formula, case, theory, remark, segregation energy from an interstitial site in bulk NiAl (negative if bound) (most stable site) [eV]
interstitial N at the Σ3 (111)[1-10] symmetric tilt grain boundary in CsCl-type NiAl, one solute atom per 0.57 nm², PBEsol, not checked against measurements, -1.16